DFT results

Compound, Symmetry, System, Functional, Remark, Result
Pd2Ti, "I4/mmm, no. 139", +3% [100] uniaxial strain, DFT (LDA), -, calculated band gap 0.00 eV
MgFeO4, Pnc2, on the lattice of MgRuO4, DFT-PBEsol, -, lowest zone-center optical phonon frequency (negative if imaginary) 107.3 cm⁻¹
Ru2WGe, "P4/mmm, no. 123", -, optB86b-vdW, -, ΔEf -0.08 eV atom⁻¹
ordered CaS0.5Se0.5, "P-4m2, no. 115", -, GW (G0W0@PBE), -, calculated band gap 4.53 eV
AlInBSb3, "Pmn2_1, no. 31", -, DFT-PBEsol, -, average volume per atom 26.4 Å3/atom
BiNa2IO6, "Fm-3m, no. 225", -, PBEsol+D3(BJ), doubtful: it includes the strain energy of another functional's geometry, ΔEf -1.00 eV atom⁻¹
TeO2, Fdd2, +2% biaxial strain in the (001) plane, DFT (r2SCAN), -, strain energy per atom 4.435 meV atom⁻¹; mean in-plane normal stress in the tension-positive convention 2.154 GPa
HfZr2Rh6Ga3, Immm, at 2.5 GPa, DFT-PBEsol, -, lowest zone-center optical phonon frequency (negative if imaginary) 101.8 cm⁻¹